Simulation summary

AM05 gives barium nickel phosphide (BaNi2P2) in No. 139 (at 3 GPa) a volume of 17 Å³/atom.

LDA gives CdSbP in No. 5 (uniaxial [100] strain of +1%) a volume of 25 Å³/atom.

PBEsol predicts that Ga7P2As3Sb2 in No. 160 has a volume of 24 Å³/atom.

PBEsol predicts that barium cadmium phosphide (BaCd2P2) in No. 164 has a volume of 25 Å³/atom.